GeSSeSn in Pmmn, #59 by PET-OMat-S (machine-learned potential) → lowest Γ-point phonon frequency excluding acoustic modes (imaginary reported as negative) -73.92 cm⁻¹
FePPd in P4/nmm, #129 by PBEsol → lowest Γ-point phonon frequency excluding acoustic modes (imaginary reported as negative) 75.41 cm⁻¹
AgSe3Sn2 in Immm, #71 by PET-OMat-S (machine-learned potential) → lowest Γ-point phonon frequency excluding acoustic modes (imaginary reported as negative) 37.37 cm⁻¹
CaInMg in Pnma, #62 by MACE-MPA-0 (machine-learned potential) → lowest Γ-point phonon frequency excluding acoustic modes (imaginary reported as negative) 47.32 cm⁻¹